PtPd2Co (P4mm, no. 99) by r2SCAN → g(E_F) 0.87 per eV per atom
Ag4AuGa3 (I4/mmm) by r2SCAN → g(E_F) 0.30 per eV per atom
NbFeRh2 (P4/mmm) by r2SCAN → g(E_F) 0.50 per eV per atom
Os2AgF12 (P-1, no. 2) by r2SCAN+rVV10 → g(E_F) 0.29 per eV per atom
Hf4C2Sb (Cmcm, no. 63) by r2SCAN → g(E_F) 0.26 per eV per atom
Ga5Fe2Hf4 (P2/m, no. 10) by r2SCAN → g(E_F) 0.49 per eV per atom
ZnMg5Sc2 (Amm2, no. 38) by r2SCAN → g(E_F) 0.73 per eV per atom
NiAs-type cobalt monoselenide by r2SCAN → g(E_F) 0.51 per eV per atom
IrRuP (F-43m, no. 216) by r2SCAN → g(E_F) 0.81 per eV per atom
Zn3AgSr2 (Fmmm, no. 69) by r2SCAN → g(E_F) 0.64 per eV per atom
La2Si3 (Cmcm) by r2SCAN → g(E_F) 0.56 per eV per atom
WNbZr (Imma, no. 74) by r2SCAN → g(E_F) 1.01 per eV per atom
Y3Cu (Pnma) by r2SCAN → g(E_F) 1.04 per eV per atom
Ta2AuSe6 (C2/m, no. 12) by r2SCAN+rVV10 → g(E_F) 0.31 per eV per atom
CuMn5S8 (F-43m) by r2SCAN → g(E_F) 0.42 per eV per atom
Zn3AgPt4Ba2 (P-4m2, no. 115) by r2SCAN → g(E_F) 0.21 per eV per atom
CeCo2P2 (I4/mmm) by r2SCAN → g(E_F) 0.20 per eV per atom
In2Pt2La (P21/m, no. 11) by r2SCAN → g(E_F) 0.38 per eV per atom
MnAgTl2Cl6 (I4/m, no. 87) by r2SCAN+U+rVV10 → g(E_F) 0.12 per eV per atom
Zn2Pd3Zr2 (C2/m, no. 12) by r2SCAN → g(E_F) 0.57 per eV per atom
Ag4MgCa5 (P4/mmm, no. 123) by r2SCAN → g(E_F) 0.90 per eV per atom
Hf2TiTe4 (C2/m) by r2SCAN+rVV10 → g(E_F) 0.54 per eV per atom
La2FeGa6 (Fm-3m) by r2SCAN → g(E_F) 0.32 per eV per atom
Pt2ZrAl (P63/mmc) by r2SCAN → g(E_F) 0.57 per eV per atom
AuCu4Y (F-43m, no. 216) by r2SCAN → g(E_F) 0.55 per eV per atom
PtRh2Ti3 (P4/mmm, no. 123) by r2SCAN → g(E_F) 0.89 per eV per atom
BaPd2SnSe4 (I-42m) by r2SCAN+rVV10 → g(E_F) 0.19 per eV per atom
Pd5Mn3 (P4/mmm, no. 123) by r2SCAN → g(E_F) 0.25 per eV per atom
α-Al11La3 by r2SCAN → g(E_F) 0.25 per eV per atom
Ta2Ge (I4/mcm) by r2SCAN → g(E_F) 0.59 per eV per atom
MgLaGe2 (I41/amd, no. 141) by r2SCAN → g(E_F) 0.23 per eV per atom
InAu4Hf (C2/m, no. 12) by r2SCAN → g(E_F) 0.18 per eV per atom